## TiNb2WC2 in Pm, neutral Ti interstitial, 24-atom cell
r²SCAN+SOC results
electronic DOS in a window of about ±0.4 eV centered on the Fermi energy: 0.449 states/eV per atom

## disilicon carbide in I4̄m2, gallium substitutional on silicon (GaSi) (next to 4 C), 1 in 20
HSE06 results
electronic DOS in a window of about ±0.4 eV centered on the Fermi energy: 0.116 states/eV per atom

## ZnPd₁₄As in Amm2, neutral zinc on the palladium site (ZnPd) (site 2 of 7), 32-atom cell
HSE06 results
electronic DOS in a window of about ±0.4 eV centered on the Fermi energy: 0.638 states/eV per atom

## Ga₂Ba₄O in P2₁/m, aluminum substitutional on gallium (AlGa) (7-fold site), 1 in 8
HSE06 results
electronic DOS in a window of about ±0.4 eV centered on the Fermi energy: 0.614 states/eV per atom

## SnGe2 in Pmm2, neutral Ge vacancy (site 8 of 8), 24-atom cell
HSE06 results
electronic DOS in a window of about ±0.4 eV centered on the Fermi energy: 0.193 states/eV per atom

## VTiCN in R3m
HSE06 results
electronic DOS in a window of about ±0.4 eV centered on the Fermi energy: 0.379 states/eV per atom

## BaPd2Ga in Pmmn, neutral Ba interstitial, 32-atom cell
r²SCAN-L results
electronic DOS in a window of about ±0.4 eV centered on the Fermi energy: 0.396 states/eV per atom

## Cu₄AuZr in F4̄3m
PBEsol results
electronic DOS in a window of about ±0.4 eV centered on the Fermi energy: 0.449 states/eV per atom

## Ge₃Si₂C in I4̄m2, neutral germanium monovacancy (VGe) (next to 4 Si), 54-atom cell
r2SCAN results
electronic DOS in a window of about ±0.4 eV centered on the Fermi energy: 0.100 states/eV per atom

## ordered TiTa₀.₅Nb₀.₅C₂ in Pmmm, neutral niobium monovacancy (VNb), 32-atom cell
r²SCAN+SOC results
electronic DOS in a window of about ±0.4 eV centered on the Fermi energy: 0.255 states/eV per atom

## Bi₄InBa in F4̄3m, antimony substitutional on bismuth (SbBi), 25% Sb
r2SCAN results
remark: doubtful: the cells may differ in a second way, such as a distortion that only some of them made, so their differences needn't come from the stated change
electronic DOS in a window of about ±0.4 eV centered on the Fermi energy: 0.434 states/eV per atom

## CuSc₃O in Cmcm, neutral oxygen monovacancy (VO), 30-atom cell
PBEsol results
electronic DOS in a window of about ±0.4 eV centered on the Fermi energy: 0.887 states/eV per atom

## cubic Laves phase lanthanum dialuminide in Fd3̄m, gallium substitutional on aluminum (GaAl), 1 in 16
HSE03 results
electronic DOS in a window of about ±0.4 eV centered on the Fermi energy: 0.497 states/eV per atom

## Sc₇As₂Te₂ in Imm2, neutral tellurium interstitial (Teᵢ), 33-atom cell
PBEsol results
remark: doubtful: the average over energy may be far from the value at the Fermi level itself, and can even change the other way
electronic DOS in a window of about ±0.4 eV centered on the Fermi energy: 0.912 states/eV per atom

## dicalcium cuprate in Immm, sodium substitutional on calcium (NaCa), 1 in 10
BEEF-vdW results
electronic DOS in a window of about ±0.4 eV centered on the Fermi energy: 0.102 states/eV per atom

## ZnCu₂GeS₂Te₂ in Fmm2, neutral germanium monovacancy (VGe), 32-atom cell
WC results
electronic DOS in a window of about ±0.4 eV centered on the Fermi energy: 0.363 states/eV per atom